| Formula | Symmetry | Theory | Result |
|---|---|---|---|
| breithauptite (NiSb) | P6$_3$/mmc, hexagonal | DFT-r2SCAN | plasma energy ħω_p (r2SCAN) 6.44 eV; r2SCAN square-wire resistivity ρ (w = 8 nm, T = 300 K) 21.8 μΩ cm; ρ$_{ph}$(77 K) from Ziman's formula with r2SCAN 1.41 μΩ cm; temperature coefficient of the phonon-limited resistivity at 300 K in r2SCAN 0.36 % per K; τ$_{Drude}$ (300 K, r2SCAN) 14.2 fs; electrical resistivity anisotropy ratio (max/min) 1.30 |
| hexagonal YPd$_2$Al | P6$_3$/mmc, hexagonal | DFT-r2SCAN | plasma energy ħω_p (r2SCAN) 5.17 eV; r2SCAN square-wire resistivity ρ (w = 8 nm, T = 300 K) 24.8 μΩ cm; ρ$_{ph}$(77 K) from Ziman's formula with r2SCAN 2.75 μΩ cm; relative temperature coefficient of the electron-phonon resistivity, d(ln ρ)/dT, at 300 K 0.36 % per K; τ$_{Drude}$ (300 K, r2SCAN) 11.1 fs; resistivity anisotropy ρ$_{max}$/ρ$_{min}$ (r2SCAN) 1.68 |